{"formula": "TiWSi2O8", "sg": "Imm2", "case": "superlattice, 1/1 stacking", "xc": "r2SCAN meta-GGA", "remark": "doubtful", "DOS within ~0.4 eV of EF [states/eV per atom]": 0.293, "largest atomic spin magnetic moment [Bohr magnetons]": 0.322}